Simulation summary

Ir6Cd3Al2Ga in Cmmm; rev-vdW-DF2 (remark: doubtful: it includes the strain energy of another functional's geometry); excess enthalpy over a mechanical mixture of P4/mmm Ir2CdAl and P4/mmm Ir2CdGa 1.661 meV per atom